Calculated properties

Ge (germanium), S–vacancy pair, at the experimental lattice parameters, charge state 0 by DFT (r2SCAN) (remark: the ground state's spin is unsure) → Bader charge of Ge (one atom 2.7 Å from the defect's centre) 0.03 e, Bader charge of Ge (mean over 2 atoms 2.8 Å from the defect's centre) 0.08 e, Bader charge of Ge (mean over 3 atoms 3.1 Å from the defect's centre) 0.25 e, Bader charge of Ge (mean over 2 atoms 4.0 Å from the defect's centre) 0.02 e, Bader charge of Ge (mean over 5 atoms 4.1 Å from the defect's centre) -0.01 e, Bader charge of Ge (one atom 4.2 Å from the defect's centre) -0.02 e